DFT results

We ran harmonic transition-state theory on RPBE//rev-vdW-DF2 on the reaction Mo(CH2CHCHCH2)3* → Mo(CH2CHCHCH2)2* + CH2CHCHCH2* on Mo(110) precovered with 1.7 CH2CHCHCH2 per nm² (1.75 nm² cell) (remark: the barrier may be far too high, as the path may not begin at the reactant's lowest pose; a lower path, on which other bonds change too, may exist; any barrier to entering the layer is left out; only an estimate, as no saddle converged; may be too fast, as any rise to the separated fragments isn't counted) and found that its base-10 logarithm of the reaction probability per incident gas molecule at 300 °C, if not blocked by the layer is -16.8.
When the reaction Rh(CH2CHCHCH2)(Cp)* → Rh(CH2CHCHCH)(Cp)* + H* on Rh(111) precovered with 7.6 CO per nm² (cell cross-section 1.57 nm^2) is calculated with harmonic transition-state theory on RPBE//rev-vdW-DF2 (remark: only an estimate, as no saddle converged; may be too fast, as any rise to the separated fragments isn't counted), the base-10 logarithm of the reaction probability per incident gas molecule at 300 °C, if not blocked by the layer is -23.7.
We ran harmonic transition-state theory on RPBE//rev-vdW-DF2 on the reaction Ir(C2H4)2(Cp)* → Ir(C2H4)(Cp)* + C2H4* on Ir(111) precovered with 1.9 (Cp) per nm² (1.61 nm² cell) (remark: the layer has a lower arrangement that the search missed; the barrier may be too high, as the path starts above the reactants' lowest state; may be too fast, as any rise to the separated fragments isn't counted) and found that its base-10 logarithm of the reaction probability per incident gas molecule at 300 °C, if not blocked by the layer is -27.5.
We ran harmonic transition-state theory on rev-vdW-DF2 on the reaction RuCp2* → Ru(cyclo[CCHCHCHCH])(Cp)* + H* on Ru(10-15) precovered with 1.8 (Cp) per nm² (cell cross-section 1.69 nm^2) (remark: this method missed its lab check on clean surfaces' barriers; may be too fast, as any rise to the separated fragments isn't counted) and found that its base-10 logarithm of the reaction probability per incident gas molecule at 300 °C, if not blocked by the layer is 0.0.